Simulation summary

Task: estimate the DFT-r2SCAN result for YOBr (space group R-3m).
Answer: atomic volume 22 Å3/atom

Task: estimate the optB86b-vdW result for a (10$\bar{1}$1)-oriented surface of BiSbBr$_6$ (space group No. 149).
Answer: surface energy σ 0.2 J/m^2

Q: What does DFT-r2SCAN give for TlNi2S2 (space group I4/mmm)?
A: The magnetization M is 0.0 μ_B/atom.

Task: estimate the DFT-r2SCAN result for MgNi3B2 (space group P6222).
Answer: E$_{form}$ -0.4 eV atom⁻¹

Q: What does PET-MAD, on structures that it relaxed and DFT didn't give for the (001) surface of NdRhSi (space group P4/nmm) (remark: on (001), with the saddle 0.04 eV below the gas)?
A: The dissociative adsorption barrier of gas-phase N$_2$ (MLIP, on MLIP-relaxed structures) is 0.00 eV.

Q: What does HSE06, with the vacuum from r²SCAN+rVV10 give for a (10$\bar{1}$)-oriented surface of ThTeCl$_2$ (space group No. 11)?
A: The ionisation potential at the HSE06 level is 6.02 eV and the electron affinity χ of the lowest-energy surface calculated with HSE06 is 3.67 eV.

Task: estimate the r²SCAN+rVV10 result for CdTeO4 (space group P21/c).
Answer: magnetization M 0.0 μ_B/atom

Task: estimate the r²SCAN+rVV10 result for a (001)-oriented surface of sodium tantalum iridium antimonide (Na$_2$TaIrSb$_2$) (space group No. 115).
Answer: work function Φ 2.4 eV

Task: estimate the DFT-PBE result for ScMg$_2$ intermetallic (space group No. 164).
Answer: D$_{calc}$ 2.18 g/cm³, energy relative to the most stable decomposition products 35 meV per atom, cohesive energy 2.37 eV atom⁻¹ and electronic DOS g(E$_F$) 0.90 per eV per atom

Task: estimate the DFT-PBE result for a (101)-oriented surface of ScGa$_2$ intermetallic (space group No. 74).
Answer: surface energy σ 1.3 J/m^2

Task: estimate the VASP (PBEsol with hybrid band edges) result for a crystal of GaP with zinc doping of 10^18.35 per cm³, thermally annealed at 350 °C following 850 °C growth at anion share 0.5 under hydrogen at 10^−3.5 bar.
Answer: log₁₀ of the free-hole density n$_h$ in cm⁻³ 18.21, acceptor energy level 0.0451 eV, log₁₀ of the concentration of compensating charges in cm⁻³ 15.74 and supersaturation in energy terms -0.435 eV

Q: What does our DFT code (PBEsol) give for Si: silicon with 2 C, 1 Ge and 1 H added, and 1 Si removed, in charge state −1, structure 1acbba?
A: The energy relative to the starting structure is -0.02 eV.